{"formula": "GaAs", "sg": "No. 216", "case": "periodically ordered alloy containing 1 Si_Ga per 8 Ga lattice sites, F-43m Ga7SiAs8 cell, zero net charge, [111] tensile loading, transverse and shear stresses relaxed", "xc": "r²SCAN", "d(Ga–As) of the most stretched bond at tensile strain ε = 12.5% [angstrom]": 2.727, "d(Ga–As) of the most stretched bond at tensile strain ε = 15% [angstrom]": 2.814, "d(Ga–As) of the most stretched bond at tensile strain ε = 17.5% [angstrom]": 2.948, "d(Ga–As) of the most stretched bond at tensile strain ε = 18.8% [angstrom]": 3.006, "d(Ga–As) of the most stretched bond at tensile strain ε = 20% [angstrom]": 3.329}